Computed values

the gas-phase reaction ZrF(OH)3 → ZrF(OH)2 + OH by PBE0-D3(BJ) -> Zr-O distance to the leaving ligand in the reactant 1.921 Å, total Wiberg-Mayer bond order to the leaving ligand 1.00, relaxed force constant of the bond that breaks 313 N/m, Bader charge on the leaving ligand in the reactant -0.67 e, electronic dissociation energy to unrelaxed fragments 548 kJ/mol
gas-phase reaction Zr(OMe)3(OiPr) → Zr(OMe)3 + OiPr by PBE0-D3(BJ) -> Zr-O distance to the leaving ligand in the reactant 1.925 Å, total Wiberg-Mayer bond order to the leaving ligand 0.96, relaxed force constant of the bond that breaks 367 N/m, Bader charge on the leaving ligand in the reactant -0.66 e, electronic dissociation energy to unrelaxed fragments 502 kJ/mol